First-principles data

CoPtGe (P3m1), (11-20) surface plane, 4.0 Å thin film
functional: PBEsol
calculated band gap: 0.00 eV

Ti6TaMoCu4 (I4/mmm)
functional: EAM (force field)
remark: doubtful: it relaxed to a cell whose proportions differ from the given one's by over 8%
average volume per atom: 15.6 A^3/atom

GaPt2Ti (Pmmn), neutral Ga_Ti, supercell of 32 atoms
functional: optPBE-vdW
density of electronic states g(E) within roughly 0.4 eV on either side of the Fermi level: 0.568 states/eV per atom

RuNb5 (P4/mmm), (110) surface plane, 4.5 Å thin film
functional: r²SCAN
work function: 4.31 eV